Compound  Symmetry  System  Method  Remark  Result
Ni3 Pd1 Si2 Sn2  Pm  -1.5% isotropic strain within the (001) plane  PET-OMAD-S (machine-learned potential)  -  energy difference ΔE with respect to the unstrained lattice 3.425 meV atom⁻¹; mean in-plane stress (negative in compression) -2.445 GPa
hafnium zirconate (HfZrO₄)  Cmmm  +3% isotropic strain within the (001) plane  PET-OMat-S (machine-learned potential)  -  energy difference ΔE with respect to the unstrained lattice 23.25 meV atom⁻¹; mean in-plane stress (negative in compression) 9.232 GPa
Be1 Te4 Zn3  Cm  uniaxial strain ∥ [001]: +3%  DFT (PBE)  -  energy difference ΔE with respect to the unstrained lattice 5.081 meV atom⁻¹; tension-positive uniaxial stress 1.995 GPa
Pt1 Se1 Te1  P3m1  uniaxial strain ∥ [112̄0]: +1.2%  MACE-MPA-0 (machine-learned potential)  doubtful: it relaxed to a cell whose proportions differ from the given one's by over 8%  energy difference ΔE with respect to the unstrained lattice 0.995 meV atom⁻¹; tension-positive uniaxial stress 1.124 GPa
zinc blende gallium monoarsenide  F4̄3m  +2.4% isotropic strain within the (110) plane  DFT (r2SCAN)  -  energy difference ΔE with respect to the unstrained lattice 12.88 meV atom⁻¹; mean in-plane stress (negative in compression) 3.637 GPa
Co2 Ni1 Pd1 Pt2  C2/m  +1% isotropic strain within the (001) plane  EAM (force field)  -  energy difference ΔE with respect to the unstrained lattice 2.038 meV atom⁻¹; mean in-plane stress (negative in compression) 2.524 GPa
Ge3 Si1  P3m1  [112̄0] axis strained by +3.6%, remaining dimensions unchanged  GFN1-xTB (tight binding)  -  energy difference ΔE with respect to the unstrained lattice 10.80 meV atom⁻¹; tension-positive uniaxial stress 3.904 GPa
carbon (C)  -  sheet, +0.8% in-plane biaxial strain  DFT (r2SCAN)  -  energy difference ΔE with respect to the unstrained lattice 4.236 meV atom⁻¹; average in-plane stress (tensile positive) 3.307 N/m
La1 Mn2 Na1 O6  P4/mmm  uniaxial strain ∥ [110]: -0.8%  MACE-MPA-0 (machine-learned potential)  not the ground state  energy difference ΔE with respect to the unstrained lattice 0.527 meV atom⁻¹; tension-positive uniaxial stress -1.847 GPa
lanthanum aluminum germanide (LaAlGe)  I4₁md  uniaxial strain ∥ [110]: +0.75%  PET-OMat-S (machine-learned potential)  -  energy difference ΔE with respect to the unstrained lattice 0.523 meV atom⁻¹; tension-positive uniaxial stress 0.915 GPa
rutile tin(IV) oxide  -  uniaxial strain ∥ [001]: -3%  DFT (PBEsol)  -  energy difference ΔE with respect to the unstrained lattice 10.97 meV atom⁻¹; tension-positive uniaxial stress -9.745 GPa
Ga1 Ti2  P6₃/mmc  [112̄0] axis strained by +2%, remaining dimensions unchanged  PET-OMat-S (machine-learned potential)  -  energy difference ΔE with respect to the unstrained lattice 3.913 meV atom⁻¹; tension-positive uniaxial stress 3.789 GPa
Ag3AuCu2Sn2  Pm  +3% biaxial strain in the (010) plane  PET-MAD-S 1.6 (machine-learned potential)  -  energy difference ΔE with respect to the unstrained lattice 5.618 meV atom⁻¹; mean in-plane stress (negative in compression) 1.416 GPa
Bi4Sb2Te9  -  sheet, +0.5% biaxial strain in its plane  DFT (PBEsol)  -  energy difference ΔE with respect to the unstrained lattice 0.355 meV atom⁻¹; average in-plane stress (tensile positive) 0.356 N/m
alpha-stannous selenide  -  uniaxial strain ∥ [010]: +1.5%  rev-vdW-DF2  -  energy difference ΔE with respect to the unstrained lattice 0.738 meV atom⁻¹; tension-positive uniaxial stress 0.669 GPa
SbB7N8  Cm  -1.5% uniaxial strain along [010]  GFN1-xTB (tight binding)  -  energy difference ΔE with respect to the unstrained lattice 5.309 meV atom⁻¹; tension-positive uniaxial stress -10.40 GPa